Simulation summary

| Crystal | Method | Remark | Result |
|---|---|---|---|
| Mg3Si2O5(OH)4 bilayer (space group No. 185) | r2SCAN+rVV10 | this method failed a lab check: normal stiffness | normal stiffness Kn 77.3 GPa/nm |
| two-layer Sr2FeO3Br slab | r2SCAN+rVV10 | this method failed a lab check: normal stiffness | normal stiffness Kn 34.3 GPa/nm |
| two-layer WSe2 slab | r2SCAN+rVV10 | - | normal stiffness Kn 70.7 GPa/nm; interfacial shear stiffness 24.4 GPa/nm; vertical gap between the layers' outermost atomic centres 3.26 Å |
| In2Te5 bilayer (space group No. 15) | r2SCAN+rVV10 | - | normal stiffness Kn 39.2 GPa/nm; interfacial shear stiffness 11.1 GPa/nm; vertical gap between the layers' outermost atomic centres 2.65 Å |
| bilayer PdTe | r2SCAN+rVV10 | - | normal stiffness Kn 157 GPa/nm; interfacial shear stiffness 46.3 GPa/nm; vertical gap between the layers' outermost atomic centres 2.61 Å |
| two-layer NbS2Br2 slab | r2SCAN+rVV10 | this method failed a lab check: normal stiffness | normal stiffness Kn 42.5 GPa/nm |
| bilayer AcTe2Se | r2SCAN+rVV10 | - | normal stiffness Kn 50.3 GPa/nm; interfacial shear stiffness 12.8 GPa/nm; vertical gap between the layers' outermost atomic centres 3.77 Å |
| two-layer Pt2TlSe3 slab | r2SCAN+rVV10 | this method failed a lab check: normal stiffness | normal stiffness Kn 68.1 GPa/nm |
| As2S3 bilayer (space group No. 2) | r2SCAN+rVV10 | this method failed a lab check: normal stiffness | normal stiffness Kn 60.7 GPa/nm |
| two-layer TaTe4Br slab | r2SCAN+rVV10 | - | normal stiffness Kn 47.3 GPa/nm; interfacial shear stiffness 12.0 GPa/nm; vertical gap between the layers' outermost atomic centres 2.15 Å |
| two-layer CdPb2O2Cl2 slab | r2SCAN+rVV10 | this method failed a lab check: normal stiffness | normal stiffness Kn 69.3 GPa/nm |
| two-layer NiPSe3 slab | r2SCAN+rVV10 | - | normal stiffness Kn 52.5 GPa/nm; interfacial shear stiffness 11.6 GPa/nm; vertical gap between the layers' outermost atomic centres 3.43 Å |
| bilayer AgTe | r2SCAN+rVV10 | - | normal stiffness Kn 50.5 GPa/nm; interfacial shear stiffness 20.4 GPa/nm; vertical gap between the layers' outermost atomic centres 3.03 Å |